Computed values

Formula  Case  Theory  Remark  ¹¹⁵In nuclear quadrupole coupling constant (C_Q) [MHz]
amorphous InGaZnO₄ quenched at 3 K/ps  In atom (bonded to 6 O at 2.08 to 2.32 Å), pristine structure from quench run 2  LAK on r2SCAN geometries  such values missed their lab check, which had only other elements; a learned potential made the glass  183
amorphous mixed oxide of indium, gallium and zinc in the atomic proportions 2:1:1  In atom (bonded to 5 O; 3.89 Å from the defect) at an O vacancy holding two H (charge +2; as one H on metal and a hydroxyl; the missing O was bonded to 1 In, 1 Ga and 2 Zn; nearest metals In at 1.8 Å, Zn at 2.0 Å, Zn at 2.2 Å, Ga at 2.4 Å and Zn at 3.6 Å)  HSE06 on r2SCAN geometries  such values missed their lab check, which had only other elements; a learned potential made the glass  326